DFT results

Q: What does r2SCAN+rVV10 give for rhombohedral cesium zinc bromide Cs6ZnBr8 (No. 148)?
A: The shortest Zn–Br distance is 2.68 angstrom and the shortest Cs–Br distance is 3.52 angstrom.

Q: What does HSE06 give for triclinic potassium manganese indium chloride K2MnInCl6 (No. 2)?
A: The calculated band gap is 2.14 eV.

Task: estimate the r²SCAN result for tetragonal MgMn3Pt12 intermetallic (No. 123).
Answer: plasma frequency 4.95 eV, root mean square (RMS) electron velocity on the Fermi surface 4.39 ×10⁵ m/s, ρλ 9.74 ×10⁻¹⁶ Ω m², ω_p,min 4.53 eV, largest principal plasma frequency 5.15 eV and electrical resistivity times electron mean free path (ρ·λ) for transport along the best axis 9.02 ×10⁻¹⁶ Ω m²

Task: estimate the r²SCAN result for orthorhombic Hf2Pd3In intermetallic (No. 65).
Answer: average partial charge on hafnium by Bader partitioning 1.72 e, average partial charge on palladium by Bader partitioning -1.23 e and average partial charge on indium by Bader partitioning 0.25 e

Task: estimate the r²SCAN result for orthorhombic francium lithium fluoride Fr3Li2F5 (No. 42).
Answer: mean atomic volume 20.6 Å³ per atom

Task: estimate the r²SCAN result for Hf2ON2 (P1).
Answer: Hf 5d electron count per atom (filled states) 1.9, centroid of the occupied Hf 5d PDOS (E_VBM = 0) -3.41 eV, O 2p electron count per atom (filled states) 5.0, centroid of the occupied O 2p PDOS (E_VBM = 0) -4.17 eV, N 2p electron count per atom (filled states) 4.2 and centroid of the occupied N 2p PDOS (E_VBM = 0) -2.25 eV

Task: estimate the r²SCAN result for CuAu2 (C2/m).
Answer: Im ε_inter at ħω = 0.5 eV 48, Im ε_inter at ħω = 0.75 eV 27, Im ε_inter at ħω = 1 eV 13, Im ε_inter at ħω = 1.25 eV 5.3, Im ε_inter at ħω = 1.5 eV 2.9 and Im ε_inter at ħω = 2 eV 6.5

Task: estimate the r²SCAN result for orthorhombic La3Ag5Zn6 intermetallic (No. 71).
Answer: unscreened Drude plasma frequency ħω_p 3.56 eV, smallest principal value of unscreened ħω_p 3.07 eV, lowest-energy plasmon 11.21 eV, negative of the ratio of the real to the imaginary part of the permittivity at 633 nm 0.70, solar energy absorption of an opaque layer 32 % and T_lum (film thickness 10 nm) 29 %

Task: estimate the r²SCAN result for orthorhombic barium magnesium silicide BaMgSi (No. 62).
Answer: bulk elastic modulus 34 GPa

Q: What does r2SCAN+rVV10 give for monoclinic K2TlSeS (No. 11)?
A: The unscreened Drude plasma frequency ħω_p is 2.89 eV, the smallest principal value of unscreened ħω_p is 0.12 eV, the lowest-energy plasmon is 2.15 eV, the threshold photon energy ħω_ib for interband absorption is 2.59 eV, the extent of the optically clear region above the plasmon energy is 0.44 eV and the solar energy absorption of an opaque layer is 68 %.

Q: What does r²SCAN give for UFe2P2 (I4/mmm)?
A: The average partial charge on uranium by Bader partitioning is 1.52 e, the average partial charge on iron by Bader partitioning is 0.17 e and the average partial charge on phosphorus by Bader partitioning is -0.94 e.

Task: estimate the r²SCAN result for Mg4Ag2Ga3 (C2/m).
Answer: Ag 4d electron count per atom (filled states) 9.8, Ag 4d-band center vs. E_F (occupied states) -5.51 eV, Ga 4s electron count per atom (filled states) 1.5, Ga 4s-band center vs. E_F (occupied states) -6.28 eV, Ga 4p electron count per atom (filled states) 3.0 and Ga 4p-band center vs. E_F (occupied states) -3.14 eV

Q: What does r2SCAN+rVV10 give for monoclinic Sn2PO4 (No. 5)?
A: The mean atomic volume is 17.9 Å³ per atom.

Task: estimate the r²SCAN result for tetragonal chromium manganese copper nitride CrMn2CuN (No. 115).
Answer: Cr 3d electron count per atom (filled states) 5.0, Cr 3d-band center vs. E_F (occupied states) -2.37 eV, Mn 3d electron count per atom (filled states) 5.5, Mn 3d-band center vs. E_F (occupied states) -3.29 eV, Cu 3d electron count per atom (filled states) 9.7 and Cu 3d-band center vs. E_F (occupied states) -3.19 eV

Q: What does HSE06 give for triclinic C22H8F8 (No. 2)?
A: The calculated E_g (direct) is 3.43 eV and the calculated fundamental gap including spin–orbit effects is 3.43 eV.

Q: What does r2SCAN+rVV10 give for triclinic C24H38N4NiO4P2S4 (No. 2)?
A: The C 2p electron count per atom (filled states) is 2.8, the centroid of the occupied C 2p PDOS (E_VBM = 0) is -5.65 eV, the P 3p electron count per atom (filled states) is 1.4, the centroid of the occupied P 3p PDOS (E_VBM = 0) is -6.07 eV, the O 2p electron count per atom (filled states) is 4.6 and the centroid of the occupied O 2p PDOS (E_VBM = 0) is -5.26 eV.